{"compound": "a-In–Ga–Zn–O with cation ratio In:Ga:Zn = 4:2:3", "system": "O atom (bonded to 2 In, 1 Ga and 1 Zn; 2.77 Å from the defect) at an O vacancy holding one H (charge -1; as H on metal; the missing O was bonded to 1 In, 1 Ga and 2 Zn; nearest metals Zn at 1.6 Å, In at 2.0 Å, In at 2.2 Å, Zn at 2.3 Å and Ga at 3.0 Å)", "method": "HSE06 on r2SCAN geometries", "remark": "such values missed their lab check; a learned potential made the glass; it may ionize in a larger cell; metals trap two of the electrons, and in HSE06 such forms are almost never as stable as charge +1", "¹⁷O C_Q [MHz]": 2.06}
{"compound": "a-InGaZnO4 at a low density of 5.53 g/cm³", "system": "O atom (bonded to 1 In and 2 Ga; 2.75 Å from the defect) at interstitial H (charge -1; as H on metal; nearest metals Ga at 1.5 Å, Ga at 2.5 Å, Zn at 2.8 Å, Ga at 3.3 Å and Ga at 3.4 Å)", "method": "LAK on r2SCAN geometries", "remark": "such values missed their lab check; a learned potential made the glass; usually not the lowest form at this charge; includes a lasting rearrangement of the glass", "¹⁷O C_Q [MHz]": 5.58}